According to harmonic transition-state theory on RPBE//rev-vdW-DF2, the reaction CH3NCH2* → CH3NCH* + H* on Si-terminated hexagonal MoSi2(10-11) has a log10 of the forward rate constant in s⁻¹ at 200 °C of 3.6, a log10 of the forward rate constant in s⁻¹ at 300 °C of 5.3, a log10 of the forward rate constant in s⁻¹ at 400 °C of 6.5, a log10 of the reverse rate constant in s⁻¹ at 300 °C, per site at unit coverages of 4.5 and a log10 γ at 300 °C, γ = reaction probability per gas-surface collision of -5.6.

According to harmonic transition-state theory on r2SCAN+rVV10//rev-vdW-DF2, CH2C(O)CHC(C)O* → CH2C(O)CC(C)O* + H* on Mo(321) (remark: the same calculation in rev-vdW-DF2 missed its lab check on barriers) has a log10 of the forward rate constant in s⁻¹ at 200 °C of 3.1, a log10 of the forward rate constant in s⁻¹ at 300 °C of 4.9, a log10 of the forward rate constant in s⁻¹ at 400 °C of 6.1 and a log10 of the reverse rate constant in s⁻¹ at 300 °C, per site at unit coverages of 2.7.

According to harmonic transition-state theory on r2SCAN+rVV10//rev-vdW-DF2, the bond scission N2O(a) → NO(a) + N(a) on Ru(0001) with an ethylbenzene adlayer of 1.3 molecules/nm² (1.59 nm² cell, PhEt: ethylbenzene) (remark: the same calculation in rev-vdW-DF2 missed its lab check on clean surfaces' barriers) has a log10 of the forward rate constant in s⁻¹ at 200 °C of 11.5, a log10 of the forward rate constant in s⁻¹ at 300 °C of 11.7, a log10 of the forward rate constant in s⁻¹ at 400 °C of 11.9, a log10 of the reverse rate constant in s⁻¹ at 300 °C, per site at unit coverages of -7.8 and a log10 of the reactive sticking coefficient at 300 °C, neglecting site blocking by the layer of 0.0.

At the harmonic transition-state theory on r2SCAN+rVV10//rev-vdW-DF2 level, CH3C(O)CHC(C)O(ads) → CH3C(O)CHCC(ads) + O(ads) on Si-terminated CoSi2(111) (remark: the same calculation in rev-vdW-DF2 missed its lab check on barriers; the surface itself rearranges) shows a log10 of the forward rate constant in s⁻¹ at 200 °C of 4.2, a log10 of the forward rate constant in s⁻¹ at 300 °C of 5.7, a log10 of the forward rate constant in s⁻¹ at 400 °C of 6.8 and a log10 of the reverse rate constant in s⁻¹ at 300 °C, per site at unit coverages of 8.0.

According to harmonic transition-state theory on optB88-vdW//rev-vdW-DF2, the reaction SiF2* → SiF* + F* on Ni-terminated δ-Ni2Si(100) (axes b < a < c) (remark: the same calculation in rev-vdW-DF2 missed its lab check on barriers) has a log10 of the forward rate constant in s⁻¹ at 200 °C of 2.7, a log10 of the forward rate constant in s⁻¹ at 300 °C of 4.4, a log10 of the forward rate constant in s⁻¹ at 400 °C of 5.6, a log10 of the reverse rate constant in s⁻¹ at 300 °C, per site at unit coverages of 8.9 and a log10 γ at 300 °C, γ = reaction probability per gas-surface collision of 0.0.

At the harmonic transition-state theory on optB88-vdW//rev-vdW-DF2 level, the reaction CH2NH2* → CH2* + NH2* on Ir(111) (remark: the same calculation in rev-vdW-DF2 missed its lab check on barriers) shows a log10 of the forward rate constant in s⁻¹ at 200 °C of -4.7, a log10 of the forward rate constant in s⁻¹ at 300 °C of -1.4, a log10 of the forward rate constant in s⁻¹ at 400 °C of 0.9 and a log10 of the reverse rate constant in s⁻¹ at 300 °C, per site at unit coverages of 0.6.

According to harmonic transition-state theory on optB88-vdW//rev-vdW-DF2, the surface reaction Al(C2H5)Br_ads → Al(C2H5)_ads + Br_ads on Al3Sc(111), Al/Sc termination (remark: the same calculation in rev-vdW-DF2 missed its lab check on barriers) has a log10 of the forward rate constant in s⁻¹ at 200 °C of 11.4, a log10 of the forward rate constant in s⁻¹ at 300 °C of 11.6, a log10 of the forward rate constant in s⁻¹ at 400 °C of 11.8 and a log10 of the reverse rate constant in s⁻¹ at 300 °C, per site at unit coverages of 11.3.

According to harmonic transition-state theory on optB88-vdW//rev-vdW-DF2, the reaction Ta(NH3)Cp(CO)* → TaCp(CO)* + NH3* on N-terminated ε-TaN(10-11) (remark: the same calculation in rev-vdW-DF2 missed its lab check on barriers; the barrier may be far too high, as the path may not begin at the reactant's lowest pose) has a log10 of the forward rate constant in s⁻¹ at 200 °C of 9.0, a log10 of the forward rate constant in s⁻¹ at 300 °C of 10.0, a log10 of the forward rate constant in s⁻¹ at 400 °C of 10.6 and a log10 of the reverse rate constant in s⁻¹ at 300 °C, per site at unit coverages of 0.4.